{"compound": "Ru(0001) with 0.25 ML of O in hcp hollows, (2×2)", "system": "band of the skeletal bend at C bonded to three C, Pt and Ru (mixed with the skeletal bend at CH bonded to two C and Pt; Ru-C stretch of CH2 bonded to C and Ru; the 3rd highest in wavenumber of 4 such; one mode per cell) at the reacting site after the step Pt(MeCp)Me3 → C9H15Pt* + H* (Pt(MeCp)Me3 dissociates at a C-H bond of the ring's methyl), 1.0 nm² cell", "method": "r2SCAN+rVV10", "remark": "the product may have lower forms", "weight of the assigned motion in the band [%]": 40}
{"compound": "H_i near the SiO2/Al0.25Ga0.75N interface, both polar faces of Al0.25Ga0.75N", "system": "3.6 Å into the amorphous SiO2 from interface 2, the N face, (000-1), of Al0.25Ga0.75N against SiO2, bonded to 1 O at charge +1, bonded to 1 Ga at charge -1, Fermi level at the VBM of Al0.25Ga0.75N, against H2 molecules", "method": "hybrid DFT (HSE06)", "remark": "one site in one model; not checked against measurements", "ΔEf, charge state +1 [eV]": -3.14}
{"compound": "wurtzite AlN", "system": "B_Al–Hf_Al pair, charge +1, C1 symmetry, local vibrational mode: the 2nd highest of 2, mostly of atoms other than the defect's B, in a phonon gap", "method": "DFT (r2SCAN)", "fraction of the mode's kinetic energy on one N atom 1.68 Å from the defect B atom": 0.30, "fraction of the mode's kinetic energy on one N atom 1.64 Å from the defect B atom": 0.12, "fraction of the mode's kinetic energy on one N atom 1.67 Å from the defect B atom": 0.11, "fraction of the mode's kinetic energy on one N atom 1.70 Å from the defect B atom": 0.09}
{"compound": "amorphous indium-gallium oxide (1:5 In:Ga)", "system": "O atom (bonded to 3 Ga; 3.69 Å from the defect) at an O vacancy holding one H (charge +1; as H on metal; the missing O was bonded to 4 Ga; nearest metals Ga at 1.9 Å, Ga at 2.1 Å, Ga at 2.5 Å, Ga at 2.7 Å and Ga at 3.0 Å)", "method": "LAK on r2SCAN geometries", "remark": "such values missed their lab check; a learned potential made the glass; the structure isn't a minimum in HSE06; includes a lasting rearrangement of the glass", "¹⁷O quadrupole coupling C_Q (eQV_zz/h) [MHz]": 4.04}